DFT results

PET-OMAD-S (machine-learned potential) gives Ta2AlB6 [R-3m] (remark: doubtful: the cell and its end members may not have kept one structure) a mixing enthalpy with respect to P6/mmm AlB2 and P6/mmm TaB2 of -2.455 meV atom⁻¹.